Cd4ZnSe2Te3(11-20) slab (R3m), thickness t = 6.6 Å
functional: r2SCAN meta-GGA
surface energy: 0.31 J/m2

Ca5Pd2(001) slab (C2/c), thickness t = 3.8 Å
functional: DFT (PBEsol)
surface energy: 0.70 J/m2

SrAgIn(10-10) slab (P-62m), thickness t = 20.2 Å
functional: HSE06 hybrid DFT
remark: doubtful: it includes the strain energy of another functional's geometry
surface energy: 0.66 J/m2

La2Pd2In(100) slab (P4/mbm), thickness t = 3.9 Å
functional: HSE06 hybrid DFT
remark: doubtful: it includes the strain energy of another functional's geometry
surface energy: 1.10 J/m2

Ti3SiO(110) slab (Cmcm), thickness t = 6.0 Å
functional: DFT-LDA
remark: doubtful: it includes the strain energy of another functional's geometry
surface energy: 2.53 J/m2

RbSnCl2I (P21/m), (001) surface, 8.2 Å film
functional: DFT-LDA
remark: doubtful: it includes the strain energy of another functional's geometry
surface energy: 0.17 J/m2

CaCuAl(100) slab (Pnma), thickness t = 7.0 Å
functional: GAM
remark: doubtful: it includes the strain energy of another functional's geometry
surface energy: 1.07 J/m2

ZrTiSn(100) slab (I4/mmm), thickness t = 7.9 Å
functional: HSE06 hybrid DFT
remark: doubtful: it includes the strain energy of another functional's geometry
surface energy: 1.91 J/m2

NbW4Mo(100) slab (C2/m), thickness t = 11.7 Å
functional: HSE06 hybrid DFT
remark: doubtful: it includes the strain energy of another functional's geometry
surface energy: 3.87 J/m2

Sc2S2Te (Immm), (010) surface, 5.1 Å film
functional: DFT (PBEsol)
surface energy: 0.38 J/m2

Pt7Pd2(0001) slab (P-31m), thickness t = 6.8 Å
functional: DFT-LDA
remark: doubtful: it includes the strain energy of another functional's geometry
surface energy: 2.05 J/m2

TaAlB (Cmcm), (001) surface, 7.7 Å film
functional: r2SCAN meta-GGA
surface energy: 2.58 J/m2

CoAu2AgIn (P3m1), (11-20) surface, 6.5 Å film
functional: DFT (PBEsol)
remark: doubtful: the cells may differ in a second way, such as a distortion that only some of them made, so their differences needn't come from the stated change
surface energy: 1.09 J/m2

Al5NAs4(010) slab (Cm), thickness t = 7.7 Å
functional: PET-MAD-S 1.6 (machine-learned potential)
surface energy: 0.69 J/m2

PtTe5(100) slab (Cmmm), thickness t = 4.1 Å
functional: r2SCAN meta-GGA
surface energy: 0.37 J/m2

wolframite-type ScNbO4 (P2/c), (110) surface, 7.3 Å film
functional: HSE12s
remark: doubtful: it includes the strain energy of another functional's geometry
surface energy: 1.44 J/m2